Computed values

Calculations on a complex of beryllium incorporated on the silicon sublattice and vanadium incorporated on the silicon sublattice in 4H-carborundum (P63mc, No. 186) (4H polytype, charge -2, spin 1/2, on the hexagonal site of Si and the quasi-cubic site of Si, about Cs symmetry, nucleus: Si with 4 C at 1.85 to 1.89 Å, 2.96 Å from the atom with the most spin, mean of 2 alike) with PBEsol on HSE06 geometries yield a local spin population from Voronoi analysis of 0.009 electrons.
With HSE06, we obtain for the Si_Hf-Si_Hf complex in ferroelectric orthorhombic hafnium dioxide (charge -1, spin 1/2, about C1 symmetry, nucleus: Hf with 7 O at 2.05 to 2.68 Å, 3.24 Å from the atom with the most spin) (remark: this charge is never the stable one; the electron may be partly the host's own) a local spin population from Voronoi analysis of 0.005 electrons and a d contribution to the site's PAW-sphere spin magnetisation of 0.005 electrons.
With HSE06, we obtain for the Bi_Si-V_Si complex in c-elemental silicon (charge +1, spin 1, about Cs symmetry, nucleus: Si with 3 Si at 2.34 to 2.36 Å and 1 Bi at 2.74 Å, 4.5 Å from the atom with the most spin, mean of 2 alike) (remark: the ground state is unsure) a local spin population from Voronoi analysis of 0.120 electrons, a site-projected net spin of s character (PAW sphere) of 0.007 electrons and a p contribution to the site's PAW-sphere spin magnetisation of 0.045 electrons.
Calculations on the F_O-F_O complex in monoclinic zirconium oxide (charge +1, spin 1/2, on the O site with 3 Zr at a mean 2.09 Å and the O site with 3 Zr at a mean 2.09 Å, about C1 symmetry, nucleus: F with 3 Zr at 2.15 to 2.29 Å, part of the defect, 2.21 Å from the atom with the most spin) with PBEsol on HSE06 geometries yield a local spin population from Voronoi analysis of 0.037 electrons.
With DD-PBE0 on HSE06 geometries, we obtain for Cu on Ga's site in zinc-blende GaP (F-43m) (charge -1, spin 1/2, about C1 symmetry, nucleus: P with 4 Ga at 2.36 to 2.39 Å, 5.93 Å from the atom with the most spin) a local spin population from Voronoi analysis of 0.033 electrons.
Calculations on Rh_Sn in rutile tin(IV) oxide (charge 0, spin 1/2, about D2h symmetry, nucleus: Sn with 6 O at 2.06 to 2.07 Å, 4.76 Å from the atom with the most spin, mean of 4 alike) with r²SCAN on HSE06 geometries yield a local spin population from Voronoi analysis of 0.000 electrons.
With r²SCAN on HSE06 geometries, we obtain for C on O's site next to F on O's site in HfZrO4 (Pc) (polar orthorhombic phase, Hf and Zr in alternate (001) planes, charge -2, spin 1/2, on the O site with 1 Hf and 2 Zr at a mean 2.11 Å and the O site with 2 Hf and 2 Zr at a mean 2.19 Å, about C1 symmetry, nucleus: Zr with 7 O at 2.08 to 2.22 Å, 3.31 Å from the atom with the most spin) a local spin population from Voronoi analysis of 0.133 electrons.
Calculations on Au_Si in zinc blende Si0.5Ge0.5 (an ordered alloy, charge +1, spin 1, about C1 symmetry, nucleus: Si with 4 Ge at 2.38 to 2.42 Å, 3.98 Å from the atom with the most spin) with r²SCAN on HSE06 geometries (remark: the ground state is unsure) yield a local spin population from Voronoi analysis of 0.027 electrons.